Computed values

SrGaMoO<sub>5</sub> (C2/c), (110) facet, top layer O, then Sr, from the bulk band edges by r²SCAN+U → IP 4.32 eV
BaSrTeSe (R3m), (10-14) facet, top layer BaSe, then SrTe, from the bulk band edges by r²SCAN+rVV10 → IP 4.50 eV
MoN2 (P-6m2), (0001) surface, ending in N over Mo, from the bulk band edges by DFT (r2SCAN) → IP 6.65 eV
Mg3CdTe4 (P-43m), (210) surface, ending in Cd (out of MgCd) over half a plane of Te, half a plane of Mg and 2 Te, from the bulk band edges by hybrid DFT (HSE06) → IP 5.98 eV
Cu2SiSeS2 (Imm2), (010) surface, ending in Cu over S, from the bulk band edges by DFT (r2SCAN) → IP 4.65 eV
Co<sub>2</sub>Sn<sub>3</sub>Te<sub>3</sub> (R-3), (01-12) facet, top layer Te, then Sn<sub>3</sub>Te<sub>2</sub>, from the bulk band edges by DFT (r2SCAN) → IP 4.74 eV
ZnC<sub>2</sub>O<sub>4</sub> (P2<sub>1</sub>/c), (011) facet, top layer O, then O and C, from the bulk band edges by hybrid DFT (HSE06) → IP 8.87 eV
Ba3BiRu2O9 (C2/c), (130) surface, ending in half a plane of O over Ba3BiRu2O3, from the bulk band edges by hybrid DFT (HSE06) → IP 4.89 eV
MnInAlSe<sub>4</sub> (I-4), (001) facet, top layer a half-occupied layer of Al, then 2 Se, from the bulk band edges by hybrid DFT (HSE06) → IP 7.48 eV
K<sub>2</sub>NaFeO<sub>3</sub> (Cmme), (111) facet, top layer K, then O, from the bulk band edges by hybrid DFT (HSE06) → IP 3.68 eV
C18H30CdN4O6S2 (P-1), (111) surface, ending in 2 H over OH (out of OH2), H (out of OH2) and C, from the bulk band edges by hybrid DFT (HSE06) → IP 6.54 eV
Sr<sub>4</sub>PtO<sub>6</sub> (R-3c), (11-20) facet, top layer 2 Sr, then 2 O, from the bulk band edges by hybrid DFT (HSE06) → IP 4.07 eV